At the LAK on r²SCAN geometries level, an In atom (neighbours O at 2.06, 2.10, 2.16, 2.22 and 2.29 Å; nearest metal Ga at 2.84 Å; 2.72 Å from the defect) at an O vacancy holding one H (charge 0; as H on metal; the missing O was bonded to 3 In and 1 Ga; nearest metals Ga at 1.7 Å, In at 2.2 Å, In at 2.7 Å, In at 2.8 Å and Ga at 3.5 Å) in indium gallium oxide (amorphous, 1 In per 1 Ga) (remark: not checked against measurements; a learned potential made the glass; the isotropic part lacks core polarization; this form is never the stable one in HSE06) shows an isotropic ¹¹⁵In hyperfine coupling of 623 MHz, a principal ¹¹⁵In hyperfine value (smallest in size) of 584 MHz, a principal ¹¹⁵In hyperfine value (middle in size) of 592 MHz and a principal ¹¹⁵In hyperfine value (largest in size) of 693 MHz.
According to LAK on r²SCAN geometries, an In atom (neighbours O at 2.13, 2.13, 2.13, 2.14, 2.25 and 2.35 Å; nearest metal Ga at 3.15 Å; 4.86 Å from the defect) at an O vacancy holding one H (charge 0; as H on metal; the missing O was bonded to 1 In and 2 Ga; nearest metals Ga at 1.7 Å, In at 1.9 Å, Ga at 2.3 Å, Ga at 3.3 Å and In at 3.4 Å) in indium gallium oxide (amorphous, 1 In per 5 Ga) (remark: not checked against measurements; a learned potential made the glass; the isotropic part lacks core polarization; this form is never the stable one in HSE06) has an isotropic ¹¹⁵In hyperfine coupling of 90.0 MHz, a principal ¹¹⁵In hyperfine value (smallest in size) of 87.0 MHz, a principal ¹¹⁵In hyperfine value (middle in size) of 88.0 MHz and a principal ¹¹⁵In hyperfine value (largest in size) of 96.0 MHz.
According to LAK on r²SCAN geometries, an In atom (neighbours O at 2.01, 2.07, 2.10 and 2.11 Å; nearest metal Zn at 3.02 Å; 4.81 Å from the defect) at an O vacancy holding one H (charge 0; as H on metal; the missing O was bonded to 2 In and 2 Zn; nearest metals Zn at 1.8 Å, Zn at 2.0 Å, Ga at 3.3 Å, In at 3.3 Å and In at 3.4 Å) in amorphous InGaZnO₄ with a low mass density of 5.24 g cm⁻³ (remark: not checked against measurements; a learned potential made the glass; it may ionize in a larger cell; the isotropic part lacks core polarization; this form is never the stable one in HSE06) has an isotropic ¹¹⁵In hyperfine coupling of 53.7 MHz, a principal ¹¹⁵In hyperfine value (smallest in size) of 53.1 MHz, a principal ¹¹⁵In hyperfine value (middle in size) of 53.3 MHz and a principal ¹¹⁵In hyperfine value (largest in size) of 54.8 MHz.
According to LAK on r²SCAN geometries, an In atom (neighbours O at 2.12, 2.13, 2.14, 2.14 and 2.15 Å; H at 2.07 Å; nearest metal Zn at 2.92 Å; 2.07 Å from the defect) at an O vacancy holding one H (charge 0; as H on metal; the missing O was bonded to 3 In; nearest metals Ga at 2.0 Å, In at 2.3 Å, In at 2.3 Å, In at 2.6 Å and In at 3.7 Å) in amorphous InGaZnO_x (In/Ga/Zn molar ratio 4/1/1) (remark: not checked against measurements; a learned potential made the glass; the structure isn't a minimum in HSE06; it may ionize in a larger cell; the isotropic part lacks core polarization; this form is never the stable one in HSE06) has an isotropic ¹¹⁵In hyperfine coupling of 117 MHz, a principal ¹¹⁵In hyperfine value (smallest in size) of 102 MHz, a principal ¹¹⁵In hyperfine value (middle in size) of 104 MHz and a principal ¹¹⁵In hyperfine value (largest in size) of 145 MHz.
At the LAK on r²SCAN geometries level, an In atom (neighbours O at 2.12, 2.15, 2.16, 2.17, 2.32 and 2.43 Å; nearest metal Ga at 3.02 Å; 4.3 Å from the defect) at an O vacancy holding one H (charge 0; as H on metal; the missing O was bonded to 3 In and 1 Zn; nearest metals In at 2.0 Å, In at 2.1 Å, In at 2.4 Å, Zn at 2.5 Å and Zn at 3.5 Å) in amorphous In-Ga-Zn oxide (In:Ga:Zn = 2:1:1) (remark: not checked against measurements; a learned potential made the glass; it may ionize in a larger cell; the isotropic part lacks core polarization; this form is never the stable one in HSE06) shows an isotropic ¹¹⁵In hyperfine coupling of 102 MHz, a principal ¹¹⁵In hyperfine value (smallest in size) of 99.0 MHz, a principal ¹¹⁵In hyperfine value (middle in size) of 102 MHz and a principal ¹¹⁵In hyperfine value (largest in size) of 104 MHz.
At the HSE06 on r²SCAN geometries level, an In atom (neighbours O at 2.06, 2.07, 2.12, 2.16 and 2.17 Å; nearest metal In at 3.14 Å; 4.66 Å from the defect) at an O vacancy holding one H (charge 0; as H on metal; the missing O was bonded to 3 In and 1 Ga; nearest metals Ga at 1.8 Å, In at 2.3 Å, In at 2.5 Å, In at 2.8 Å and In at 3.5 Å) in amorphous In-Ga-Zn oxide (In:Ga:Zn = 10:1:1) (remark: not checked against measurements; a learned potential made the glass; it may ionize in a larger cell; this method's Ga and In couplings were 30 to 70% too small in two measured radicals; the isotropic part lacks core polarization; this form is never the stable one in HSE06) shows an isotropic ¹¹⁵In hyperfine coupling of 96.0 MHz, a principal ¹¹⁵In hyperfine value (smallest in size) of 91.0 MHz, a principal ¹¹⁵In hyperfine value (middle in size) of 92.0 MHz and a principal ¹¹⁵In hyperfine value (largest in size) of 105 MHz.
According to r²SCAN, the metal with the most spin at an O vacancy holding one H (charge 0; with one electron trapped on metals) in amorphous In-Ga-Zn oxide (In:Ga:Zn = 5:1:6) (remark: not checked against measurements; a learned potential made the glass; this method's Ga and In couplings were 30 to 70% too small in two measured radicals; the isotropic part lacks core polarization; such forms are almost never the stable ones; most sites may ionize in a larger cell; some sites aren't minima in HSE06; some sites have a separate and much higher structure than the next lower charge's) has an isotropic ¹¹⁵In hyperfine coupling (mean over 9 sites where that is In) of 3752 MHz, an isotropic ¹¹⁵In hyperfine coupling (lowest of 9 sites where that is In) of 1744 MHz, an isotropic ¹¹⁵In hyperfine coupling (highest of 9 sites where that is In) of 7193 MHz, a scatter (1σ) of the isotropic ¹¹⁵In hyperfine coupling (over 9 sites where that is In) of 1711 MHz, an isotropic ¹¹⁵In hyperfine coupling (mean over the 3 sites where it's bonded to 3 O) of 3569 MHz and an isotropic ¹¹⁵In hyperfine coupling (mean over the 4 sites where it's bonded to 4 O) of 2690 MHz.
According to r²SCAN, an In atom (neighbours O at 2.13, 2.22, 2.22 and 2.25 Å; H at 1.95 Å; nearest metal Zn at 3.15 Å; 1.95 Å from the defect) at an O vacancy with one H 3.6 Å away (charge 0; as H on metal; the missing O was bonded to 2 In and 2 Zn; the metals nearest to the vacant site are In at 1.9 Å, In at 2.2 Å, Zn at 2.3 Å, Zn at 2.5 Å and In at 3.5 Å) in amorphous InGaZnO_x (In/Ga/Zn molar ratio 1/1/4) (remark: not checked against measurements; a learned potential made the glass; it may ionize in a larger cell; this method's Ga and In couplings were 30 to 70% too small in two measured radicals; the isotropic part lacks core polarization; this form is never the stable one in HSE06) has an isotropic ¹¹⁵In hyperfine coupling of 982 MHz, a principal ¹¹⁵In hyperfine value (smallest in size) of 932 MHz, a principal ¹¹⁵In hyperfine value (middle in size) of 934 MHz and a principal ¹¹⁵In hyperfine value (largest in size) of 1082 MHz.
According to HSE06 on r²SCAN geometries, an In atom (neighbours O at 2.10, 2.17, 2.18 and 2.20 Å; H at 1.83 Å; nearest metal In at 3.25 Å; 1.83 Å from the defect) at an O vacancy holding one H (charge 0; as H on metal; the missing O was bonded to 3 In; nearest metals In at 2.0 Å, In at 2.3 Å, Zn at 2.8 Å, In at 2.8 Å and Zn at 3.2 Å) in indium zinc oxide (amorphous, 1 In per 1 Zn) (remark: not checked against measurements; a learned potential made the glass; it may ionize in a larger cell; this method's Ga and In couplings were 30 to 70% too small in two measured radicals; the isotropic part lacks core polarization; this form is never the stable one in HSE06) has an isotropic ¹¹⁵In hyperfine coupling of -49.8 MHz, a principal ¹¹⁵In hyperfine value (smallest in size) of -41.4 MHz, a principal ¹¹⁵In hyperfine value (middle in size) of -53.3 MHz and a principal ¹¹⁵In hyperfine value (largest in size) of -54.6 MHz.
According to HSE06 on r²SCAN geometries, an In atom (neighbours O at 2.12, 2.12, 2.31 and 2.32 Å; nearest metal Zn at 3.01 Å; 1.96 Å from the defect) with the most spin in its sphere at an O vacancy holding one H (charge 0; as H on metal; the missing O was bonded to 2 In and 2 Zn; nearest metals In at 2.0 Å, Zn at 2.1 Å, In at 2.2 Å, Zn at 2.2 Å and Zn at 3.5 Å) in amorphous InGaZnO_x (In/Ga/Zn molar ratio 1/1/2) (remark: not checked against measurements; a learned potential made the glass; this method's Ga and In couplings were 30 to 70% too small in two measured radicals; the isotropic part lacks core polarization; this form is never the stable one in HSE06) has an isotropic ¹¹⁵In hyperfine coupling of 6035 MHz, a principal ¹¹⁵In hyperfine value (smallest in size) of 5936 MHz, a principal ¹¹⁵In hyperfine value (middle in size) of 5937 MHz and a principal ¹¹⁵In hyperfine value (largest in size) of 6232 MHz.
According to HSE06 on r²SCAN geometries, an In atom (neighbours O at 2.11, 2.12, 2.14 and 2.18 Å; H at 1.98 Å; nearest metal Ga at 3.18 Å; 1.98 Å from the defect) at an O vacancy holding one H (charge 0; as H on metal; the missing O was bonded to 1 In, 1 Ga and 1 Zn; nearest metals Zn at 1.7 Å, Ga at 2.0 Å, In at 2.6 Å, Ga at 3.1 Å and Ga at 3.3 Å) in amorphous InGaZnO_x (In/Ga/Zn molar ratio 1/2/1) (remark: not checked against measurements; a learned potential made the glass; it may ionize in a larger cell; this method's Ga and In couplings were 30 to 70% too small in two measured radicals; the isotropic part lacks core polarization; this form is never the stable one in HSE06) has an isotropic ¹¹⁵In hyperfine coupling of 1090 MHz, a principal ¹¹⁵In hyperfine value (smallest in size) of 1065 MHz, a principal ¹¹⁵In hyperfine value (middle in size) of 1067 MHz and a principal ¹¹⁵In hyperfine value (largest in size) of 1137 MHz.
At the LAK on r²SCAN geometries level, an In atom (neighbours O at 2.11, 2.13, 2.18, 2.22, 2.27 and 2.36 Å; nearest metal In at 3.07 Å; 4.39 Å from the defect) at an O vacancy with one H 2.1 Å away (charge 0; as H on metal; the missing O was bonded to 2 In, 1 Ga and 1 Zn; the metals nearest to the vacant site are In at 1.7 Å, In at 1.8 Å, Ga at 2.5 Å, Zn at 2.6 Å and Zn at 3.2 Å) in amorphous InGaZnO_x (In/Ga/Zn molar ratio 2/1/3) (remark: not checked against measurements; a learned potential made the glass; the isotropic part lacks core polarization; this form is never the stable one in HSE06) shows an isotropic ¹¹⁵In hyperfine coupling of -28.5 MHz, a principal ¹¹⁵In hyperfine value (smallest in size) of -27.6 MHz, a principal ¹¹⁵In hyperfine value (middle in size) of -28.6 MHz and a principal ¹¹⁵In hyperfine value (largest in size) of -29.1 MHz.